beta-Si3N4 [P63/m, No. 176], O(N) (site 2 of 2), 1 in 16 by DFT-r2SCAN (remark: doubtful) -> cell spin magnetic moment 0.111 μB, highest spin moment of any atom 0.011 μB
Cr2In [I4/mmm] by r²SCAN+rVV10 (remark: doubtful: it includes the strain energy of another functional's geometry) -> formation energy per atom 0.42 eV/atom